crystal	symmetry	system	functional	remark	result
In3Al3P3Sb2As	Amm2	-	PET-MAD-S 1.6 (machine-learned potential)	-	vL (polycrystal) 4.764 km s⁻¹; polycrystalline transverse sound velocity 2.659 km s⁻¹; Debye temperature from elastic wave velocities 297.8 K
ordered Hf0.75Zr0.25S2	C2/m	+3% (100) biaxial strain, out-of-plane dimension fixed	PBE+D3(BJ)	doubtful	effective mass of electrons 0.67 m_e